Calculated properties

crystal & case & method & remark & lg(k$_{fwd}$/s⁻¹) at 200 °C & lg(k$_{fwd}$/s⁻¹) at 300 °C & lg(k$_{fwd}$/s⁻¹) at 400 °C & log10 of the reverse rate constant in s⁻¹ at 300 °C, per site at unit coverages \\
\hline
the reaction B2* → 2 B* on Al/Sc-terminated Al3Sc(111) & - & harmonic transition-state theory on RPBE//rev-vdW-DF2 & the surface itself rearranges; an adsorbed atom has sunk below the surface; the saddle has no imaginary mode on a rigid slab & -16.3 & -11.1 & -7.5 & -3.5 \\
formation of cyclo[CCCCHCH(O)CH]* and H* from cyclo[CCCHCH(O)CHCH]* on the Mo(110) facet & - & harmonic transition-state theory on r2SCAN+rVV10//rev-vdW-DF2 & the same calculation in rev-vdW-DF2 missed its lab check on barriers & 0.9 & 3.1 & 4.6 & 3.4 \\
decomposition of adsorbed cyclo[CH$_{2}$CH$_{2}$CH$_{2}$CHCHCH] to adsorbed 1,3-cyclohexadiene and adsorbed H on Cu(111) & chd: 1,3-cyclohexadiene & harmonic transition-state theory on r2SCAN+rVV10//rev-vdW-DF2 & the same calculation in rev-vdW-DF2 missed its lab check on barriers & 5.9 & 7.2 & 8.2 & 7.8 \\
reaction CNH* → NH* + C* on Si-terminated hexagonal MoSi2(10-11) & - & harmonic transition-state theory on rev-vdW-DF2 & this method missed its lab check on barriers & -1.3 & 1.3 & 3.1 & -4.3 \\